[DFT-r2SCAN] Sc2SeS (P63/mmc), neutral Se vacancy, 32-atom cell: average outward displacement of the defect's nearest neighbors = 0.018 Å, maximum atomic displacement in the host lattice = 0.034 Å
[DFT-r2SCAN] Cd₂OTe (I-42d, no. 122), neutral V_O, 32-atom host supercell: average outward displacement of the defect's nearest neighbors = -0.196 Å, maximum atomic displacement in the host lattice = 0.205 Å
[DFT-PBEsol] europium dicarbide (EuC₂) (I4/mmm, no. 139), neutral V_Eu, 24-atom host supercell: average outward displacement of the defect's nearest neighbors = 0.092 Å, maximum atomic displacement in the host lattice = 0.456 Å
[DFT-r2SCAN] Sn3Ge4C (P3m1), neutral Ge vacancy (site 3 of 4), 32-atom cell (remark: doubtful: a label or description may not fit the structure that was computed): average outward displacement of the defect's nearest neighbors = 0.250 Å
[DFT-r2SCAN] La₄SnSbSe₂ (P2/m, no. 10), neutral Sn_Se (site 2 of 2), 32-atom host supercell: average outward displacement of the defect's nearest neighbors = 0.030 Å, maximum atomic displacement in the host lattice = 0.044 Å
[r²SCAN+rVV10] NiNb₂S₆ (C2/m, no. 12), neutral V_Nb, 27-atom host supercell: average outward displacement of the defect's nearest neighbors = -0.124 Å, maximum atomic displacement in the host lattice = 1.532 Å
[DFT-r2SCAN] YRS (YbRh₂Si₂) (I4/mmm, no. 139), neutral V_Rh, 25-atom host supercell: average outward displacement of the defect's nearest neighbors = -0.155 Å, maximum atomic displacement in the host lattice = 0.166 Å
[DFT-r2SCAN] TaW₆Al (P4/mmm, no. 123), neutral V_Al, 32-atom host supercell: average outward displacement of the defect's nearest neighbors = -0.100 Å, maximum atomic displacement in the host lattice = 0.100 Å
[DFT-r2SCAN] TiIrGe (Pnma, no. 62), neutral V_Ir, 24-atom host supercell: average outward displacement of the defect's nearest neighbors = -0.038 Å, maximum atomic displacement in the host lattice = 0.287 Å
[DFT-PBEsol] PrBi₂O₄Br (P4/mmm, no. 123), neutral Br_Bi, 32-atom host supercell: average outward displacement of the defect's nearest neighbors = 0.367 Å, maximum atomic displacement in the host lattice = 0.386 Å
[DFT-r2SCAN] Fe₂ZrO₅ (Cmcm, no. 63), neutral V_O (next to 2 Fe and 2 Zr), 48-atom host supercell (remark: doubtful: the run may have ended in a false, metastable or unconverged electronic or spin state): average outward displacement of the defect's nearest neighbors = 0.046 Å, maximum atomic displacement in the host lattice = 0.217 Å
[DFT-r2SCAN] Mo8P5 (Pm), neutral Mo vacancy (site 3 of 8), 26-atom cell: average outward displacement of the defect's nearest neighbors = -0.117 Å, maximum atomic displacement in the host lattice = 0.355 Å
[DFT-r2SCAN] Rb2KCu3As2 (R-3m), neutral Rb vacancy, 32-atom cell: average outward displacement of the defect's nearest neighbors = -0.160 Å, maximum atomic displacement in the host lattice = 1.056 Å
[DFT-r2SCAN] YV₄Cu₃O₁₂ (Im-3, no. 204), neutral Vac_O, 40-atom host supercell: average outward displacement of the defect's nearest neighbors = 0.026 Å, maximum atomic displacement in the host lattice = 0.202 Å
[DFT-r2SCAN] ordered Ta₀.₂₅Nb₀.₇₅Mo (Pmmm, no. 47), neutral V_Mo (next to 6 Nb and 2 Ta), 32-atom host supercell: average outward displacement of the defect's nearest neighbors = -0.037 Å, maximum atomic displacement in the host lattice = 0.044 Å
[DFT-r2SCAN] Pd2AuAgSn4 (P2/m), neutral Au-on-Ag antisite, 32-atom cell: average outward displacement of the defect's nearest neighbors = -0.012 Å, maximum atomic displacement in the host lattice = 0.037 Å
[r²SCAN+rVV10] ordered PbS₀.₇₅Se₀.₂₅ (Pmmm, no. 47), neutral S_Se, 32-atom host supercell: average outward displacement of the defect's nearest neighbors = -0.044 Å, maximum atomic displacement in the host lattice = 0.045 Å
[DFT-r2SCAN] Ga7P3As2Sb2 (Cm), neutral Sb-on-P antisite (site 2 of 3), 42-atom cell: average outward displacement of the defect's nearest neighbors = 0.193 Å, maximum atomic displacement in the host lattice = 0.259 Å
[DFT-r2SCAN] YCu₃Al₂ (P6/mmm, no. 191), neutral V_Cu, 36-atom host supercell: average outward displacement of the defect's nearest neighbors = 0.011 Å, maximum atomic displacement in the host lattice = 0.103 Å
[DFT-r2SCAN] V₆RuPd (Pm-3, no. 200), neutral Ru_V, 32-atom host supercell: average outward displacement of the defect's nearest neighbors = 0.007 Å, maximum atomic displacement in the host lattice = 0.049 Å
[DFT-r2SCAN] VPtGa (I4mm, no. 107), neutral Pt_Ga, 27-atom host supercell: average outward displacement of the defect's nearest neighbors = 0.000 Å, maximum atomic displacement in the host lattice = 0.159 Å
[DFT-r2SCAN] MgHgZn₃Te₅ (Cm, no. 8), neutral V_Zn (site 2 of 3), 30-atom host supercell: average outward displacement of the defect's nearest neighbors = -0.071 Å, maximum atomic displacement in the host lattice = 0.115 Å
[DFT-r2SCAN] HfTiMoNi (P4mm, no. 99), neutral V_Ni, 32-atom host supercell: average outward displacement of the defect's nearest neighbors = 0.010 Å, maximum atomic displacement in the host lattice = 0.047 Å
[DFT-r2SCAN] In₅Sn₂ (C2/m, no. 12), neutral V_In (site 1 of 3), 28-atom host supercell: average outward displacement of the defect's nearest neighbors = -0.089 Å, maximum atomic displacement in the host lattice = 0.389 Å
[DFT-r2SCAN] HfZrTi₄N₆ (P3m1, no. 156), neutral V_Ti (site 3 of 4), 48-atom host supercell: average outward displacement of the defect's nearest neighbors = 0.095 Å, maximum atomic displacement in the host lattice = 0.098 Å
[DFT-r2SCAN] Y2PtZn5 (P21/m), neutral Zn vacancy (7-fold site), 32-atom cell: average outward displacement of the defect's nearest neighbors = -0.039 Å, maximum atomic displacement in the host lattice = 0.198 Å
[DFT-r2SCAN] WTi₃Mo₂C₆ (C2/m, no. 12), neutral V_C (next to 1 Mo, 3 Ti and 2 W), 36-atom host supercell: average outward displacement of the defect's nearest neighbors = 0.100 Å, maximum atomic displacement in the host lattice = 0.115 Å
[DFT-r2SCAN] KLaO₂ (P6₃/mmc, no. 194), neutral V_O, 32-atom host supercell: average outward displacement of the defect's nearest neighbors = 0.067 Å, maximum atomic displacement in the host lattice = 0.104 Å
[DFT-r2SCAN] La₃SeS₂ (P-3m1, no. 164), neutral V_La (next to 6 S), 24-atom host supercell: average outward displacement of the defect's nearest neighbors = 0.051 Å, maximum atomic displacement in the host lattice = 0.075 Å
[DFT-r2SCAN] CdHgSeTe (P3m1, no. 156), neutral Cd_Hg (next to 4 Te), 48-atom host supercell: average outward displacement of the defect's nearest neighbors = -0.006 Å, maximum atomic displacement in the host lattice = 0.010 Å
[DFT-r2SCAN] InGa₅AlSb₇ (Cm, no. 8), neutral V_Sb (site 7 of 7), 28-atom host supercell: average outward displacement of the defect's nearest neighbors = -0.374 Å, maximum atomic displacement in the host lattice = 0.962 Å
[DFT-r2SCAN] In₂GaAl₃Sb₆ (P-4m2, no. 115), neutral Sb_In, 24-atom host supercell: average outward displacement of the defect's nearest neighbors = 0.145 Å, maximum atomic displacement in the host lattice = 0.151 Å